First-principles data

Calculations on W2Mo2S7Se (No. 8) (-1% strain applied along the [001] axis) with PBE+D3(BJ) yield a theoretical Eg^dir of 1.393 eV. With DFT (PBE), we obtain for WMo3N4 (No. 164) ((0001) in-plane biaxial strain of +3%) a unit-cell parameter a of 2.941 Å, a lattice constant c of 11.27 Å, a crystal density of 10.38 g/cc, an average distance from each atom to its closest neighbor of 2.191 Å, a shortest W nearest-neighbour distance of 2.231 Å and a maximum first-shell bond length around tungsten of 2.231 Å. Calculations on Mg2HgZnO4 (No. 99) with PET-MAD-S 1.6 (machine-learned potential) yield an average volume per atom of 11.4 Å3/atom. With DFT (LDA), we obtain for Zn2SSe (No. 156) a theoretical bandgap of 1.43 eV. Calculations on WMoS2Te2 (No. 187) (-0.5% strain applied along the [0001] axis) with PBE+D3(BJ) (remark: without LO-TO splitting) yield a top zone-centre optical mode of 432 1/cm. Calculations on TiRuO4 (P21/c) (+3% biaxial strain in the (010) plane) with hybrid DFT (HSE06) yield a maximum spin magnetic moment on a single atom of 1.223 Bohr magnetons. Calculations on PdCuAuSn (F-43m) (at 5 GPa) with DFT (LDA) yield an average volume per atom of 15.2 Å3/atom. Calculations on KCo2In9 (No. 191) with LAK yield a density of states N(E) averaged over approximately EF ± 0.4 eV of 0.276 states/eV per atom. Calculations on TiSi2C2Sn (No. 156) (P = 2 GPa) with MACE-MPA-0 (machine-learned potential) yield an average volume per atom of 13.8 Å3/atom. With DFT (PBEsol), we obtain for Y6ScAlN8 (No. 10) (+1% strain applied along the [100] axis) a maximum first-shell bond length around scandium of 2.345 Å and a mean ε_trans of -0.226 %. With DFT (r2SCAN), we obtain for MgZnO2 (No. 8) (+2.4% strain applied along the [010] axis) a unit-cell parameter a of 10.69 Å, a length of lattice vector b of 3.310 Å, a lattice constant c of 8.866 Å, a crystal density of 4.249 g/cc, an average distance from each atom to its closest neighbor of 1.970 Å and a shortest Zn nearest-neighbour distance of 1.979 Å. With PBE0, we obtain for Cu4ICl3 (No. 215) ((111) in-plane biaxial strain of -2%) (remark: doubtful: the pseudopotential, basis or grid may have caused an error) a theoretical bandgap of 2.29 eV. Calculations on Cd8SSe4Te3 (No. 156) with Stillinger-Weber (force field) yield a Hill shear modulus of 25.92 GPa, a Hill Young's modulus EH of 66.05 GPa, an elastic stiffness c11 of 82.86 GPa, an elastic stiffness c12 of 31.89 GPa, an elastic stiffness c13 of 29.38 GPa and an elastic stiffness c33 of 91.74 GPa. With DFT (PBEsol), we obtain for CoAgBr2 (R3m) (remark: doubtful) a lattice constant c of 21.52 Å. In the lab, Ga2O3 (monoclinic, C2/m) shows a band gap of 4.9 eV. With HSEsol, we obtain for Ga2O3 (No. 206) a theoretical bandgap of 4.14 eV. With r²SCAN+D3(BJ), we obtain for BaLi2S2 (No. 164) an average volume per atom of 22.5 Å3/atom.